formula & space group & method & remark & result & measured \\
\hline
La2SnSi2 & P4/mbm & r2SCAN+rVV10 & - & net magnetization 0.00 μ_B/atom & - \\
rhombohedral LaAlO3 & R-3c & a fit to the RPA's screening (on r2SCAN's bands) & - & screening parameter μ 1.50 Å⁻¹ & - \\
Sc$_{2}$Pd$_{3}$Ga(10-14) surface & P-3m1 & DFT (r2SCAN) & - & surface energy 1.23 J/m^2 & - \\
Sr$_{2}$CaAlO$_{4}$F & Fmmm & DD-RSH-CAM with spin-orbit coupling & - & calculated band gap 7.88 eV & - \\
Cu$_{6}$CrO$_{8}$Cl & Fm-3m & r2SCAN+U & - & V/N 11.3 Å^3/atom & - \\
wurtzite BeO & P63mc & r2SCAN+rVV10 & - & net magnetization 0.00 μ_B/atom & - \\
Ti$_{3}$GeO$_{8}$ & Immm & hybrid DFT (HSE06) & - & calculated band gap 3.13 eV & - \\
Sc$_{3}$Mg$_{2}$Pd$_{3}$(0001) surface & P6$_{3}$/mcm & DFT (r2SCAN) & - & WF 3.54 eV & - \\
SmTmO$_{3}$ & Pnma & r2SCAN+rVV10 & 4f moments left out & net magnetization 0.00 μ_B/atom & - \\
Y2Mo4O15 & P21/c & r2SCAN with the gap of HSE06, with independent particles & - & 633 nm k value of the film 0.00; n (film, λ = 633 nm) 2.01 & - \\
Ni3WO6 & R-3 & r2SCAN+U & - & G-modulus 66 GPa; Young's modulus (Y) 175 GPa & - \\
chalcopyrite CuBS$_{2}$ & - & AMSET without the carriers' screening of phonons (r2SCAN's bands fitted to HSE06's, with spin-orbit coupling) & - & Fröhlich scattering fraction for electrons in the impurity-free crystal at 600 K 91 %; best-to-worst-axis S²σ ratio at 600 K from AMSET, at the electron concentration that maximizes the best-axis S²σ 1.2; maximum n-type power factor along the best axis at 600 K (AMSET) 30.1 μW/(cm K²); electron conductivity σ$_{n}$ at 600 K (10¹⁹ electrons/cm³, AMSET) 122 S/cm; AMSET carrier mobility at an n-type doping level of 10¹⁹ cm⁻³ and T = 600 K 76 cm2/V·s & - \\
Sc$_{2}$SnTe$_{4}$(001) surface & Pnma & DFT (r2SCAN) & - & surface energy 0.38 J/m^2 & - \\
InAlO$_{2}$ & Ima2 & r2SCAN+rVV10 & - & calculated density 5.16 g/cm³; formation energy ΔE$_{cp}$ relative to the most competing phases 217 meV/atom; E$_{coh}$ 5.31 eV/atom & - \\
LuNi$_{4}$P$_{2}$ & P4$_{2}$/mnm & DFT (r2SCAN) & - & net magnetization 0.00 μ_B/atom & - \\
hexagonal NbSi$_{2}$ & - & DFT (r2SCAN) & - & lowest principal value of ρ$_{e}$-ph at 300 K from the r2SCAN functional 21.36 uOhm cm; resistivity anisotropy ρ$_{max}$/ρ$_{min}$ (r2SCAN) 1.86; r2SCAN electron-phonon resistivity at 77 K in the Ziman approximation 2.49 uOhm cm; temperature coefficient of the phonon-limited resistivity at 300 K in r2SCAN 0.411 % per K; Drude relaxation time at 300 K (r2SCAN) 13.2 fs; plasma energy ħω_p (r2SCAN) 3.47 eV & plasma energy = 2.3 eV (optical) \\
SrTaF7 & P21/m & DFT (r2SCAN) & - & bulk modulus B 59 GPa & - \\
TlTiSbO$_{6}$(0001) surface & P312 & r2SCAN+U+rVV10 & - & surface energy 1.08 J/m^2 & - \\
TiSn$_{2}$O$_{6}$ & P4$_{2}$/mnm & r2SCAN+U+rVV10 & - & G-modulus 104 GPa; Young's modulus (Y) 271 GPa & - \\
rock-salt ScAs & Fm-3m & DFT-PBEsol & - & bulk modulus B 93 GPa & - \\
BiSc$_{3}$S$_{6}$ & P2$_{1}$/m & r2SCAN+rVV10 & - & calculated density 4.29 g/cm³; formation energy ΔE$_{cp}$ relative to the most competing phases 35 meV/atom; E$_{coh}$ 5.10 eV/atom & - \\
La$_{4}$BiTe$_{7}$ & P-4m2 & r2SCAN+rVV10 & - & calculated density 7.17 g/cm³; formation energy ΔE$_{cp}$ relative to the most competing phases 11 meV/atom; E$_{coh}$ 4.68 eV/atom; DOS at E$_{F}$ 0.18 per eV per atom & - \\
arsenopyrite-type RuSbS & - & AMSET (on r2SCAN's bands) & - & electron drift mobility in the photodiode 28.6 cm2/V·s; mobility μ$_{p}$ of holes in the photodiode material 98.1 cm2/V·s & - \\
IrAl$_{3}$ & P6$_{3}$/mmc & DFT-PBEsol & - & V/N 15.2 Å^3/atom & - \\